DFT results

formula; space group; case; measured; theory; remark; result
ZnCaSi₂N₄; I4̄, No. 82; 300 K; -; r2SCAN; -; "cutoff frequency for 50% of the phonon heat transport 75 1/cm; cutoff frequency for 90% of the phonon heat transport 304 1/cm"
Mn₃Mg₂O₈; R3̄m, No. 166; -; -; r2SCAN+U and HSE06; -; low-frequency dielectric constant 13.0
NiLaP; P6₃/mmc, No. 194; -; -; r2SCAN; -; "ħω_p 2.4 eV; rms Fermi velocity √⟨v_F²⟩ 0.29 ×10⁶ m/s; electron–phonon coupling-weighted log-average phonon energy ħω_log 16 meV; Allen–Dynes root-mean-square phonon frequency ω_2 20 meV; electron-phonon coupling constant λ times mean square phonon energy 140 meV²; phonon energy ħω where cumulative λ(ω) reaches λ/2 15 meV"
InCu₃BaS₄; Ama2, No. 40; -; -; r2SCAN; -; "highest lattice vibrational frequency 344 1/cm; highest zone-center longitudinal optical phonon frequency 344 1/cm"
Ca2LuRuO6; P21/c; -; -; r2SCAN; without LO-TO splitting; maximum zone-center phonon frequency (no LO-TO splitting) 743 1/cm
Ca₂SrTe₃; Immm, No. 71; -; -; r2SCAN+rVV10; -; "dν/dP of the highest-wavenumber mode 7.2 cm-1/GPa; Gruneisen parameter of the highest phonon mode 1.56; minimum mode Grüneisen parameter for frequencies at or above 50 cm-1 -0.1; bulk modulus B 40 GPa"
Ti₂CN; P4/mmm, No. 123; -; -; r2SCAN; -; "Raman efficiency of the strongest peak 0 ×10⁻⁹ per cm per sr; differential Raman cross section per unit volume summed over all lines 0 ×10⁻⁹ per cm per sr"
TiBa₄P₄; P4̄3n, No. 218; -; -; HSE06; -; "ε_inf 7.37; n 2.71; optical birefringence 0.000; R (below E_g) 0.213; electronic polarizability 46.3 Å³ per formula unit"
Fe₄Ba₅S₁₁; Pmn2₁, No. 31; -; -; r2SCAN+rVV10 and HSE06; -; "longitudinal e_max 0.14 C m⁻²; maximum longitudinal piezoelectric strain coefficient 3.9 pC/N; highest piezoelectric d constant for shear deformation 7.3 pC/N; magnitude of the piezoelectric charge constant under hydrostatic pressure 0.2 pC/N; effective g_33 along the optimum direction 33.5 mV m/N; largest squared electromechanical coupling coefficient for thickness vibration 0.2 %"
ZnMgSe₂; Pmn2₁, No. 31; -; -; r2SCAN+rVV10 and r2SCAN; -; "longitudinal e_max 0.18 C m⁻²; maximum longitudinal piezoelectric strain coefficient 3.0 pC/N; highest piezoelectric d constant for shear deformation 5.4 pC/N; magnitude of the piezoelectric charge constant under hydrostatic pressure 0.0 pC/N; effective g_33 along the optimum direction 41.5 mV m/N; largest squared electromechanical coupling coefficient for thickness vibration 0.5 %"
α-TeO₂; -; -; linear thermal expansion coefficient 15 10⁻⁶/K (tetragonal, single crystal, along a); r2SCAN; -; "mean linear thermal expansivity at 100 K 9.9 ppm/°C; mean linear thermal expansivity at 200 K 14.1 ppm/°C; mean linear thermal expansivity at 300 K 15.4 ppm/°C; mean linear thermal expansivity at 400 K 15.9 ppm/°C; mean linear thermal expansivity at 500 K 16.2 ppm/°C; mean linear thermal expansivity at 700 K 16.4 ppm/°C"
NbN₂F₅; Imm2, No. 44; -; -; r2SCAN+rVV10; -; "avg. on-site spring constant k of Nb 735 N/m; avg. on-site spring constant k of N 812 N/m; avg. on-site spring constant k of F 171 N/m"
K₂ZrB₂O₆; R3̄m, No. 166; -; -; r2SCAN; -; calculated minimum direct energy gap 4.14 eV
MnCa₂O₄; I4₁/acd, No. 142; -; -; r2SCAN+U and HSE06; -; "wavenumber of the most intense infrared band 616 1/cm; intensity of the strongest IR band 2797 km/mol; total intensity of the IR-active modes 8980 km/mol; wavenumber of the highest-lying longitudinal polar phonon 829 1/cm"
K2NaVF6; R-3m; -; -; r2SCAN+U; "has imaginary modes; without LO-TO splitting"; maximum zone-center phonon frequency (no LO-TO splitting) 557 1/cm
AuAgCl₄; C2/c, No. 15; holes; -; HSE06+SOC; -; "900 K Seebeck coefficient when doped to 1e+18 carriers per cubic centimeter 785 uV/K; 900 K Seebeck coefficient when doped to 1e+19 carriers per cubic centimeter 587 uV/K; 900 K Seebeck coefficient when doped to 1e+20 carriers per cubic centimeter 390 uV/K; 900 K Seebeck coefficient when doped to 1e+21 carriers per cubic centimeter 200 uV/K"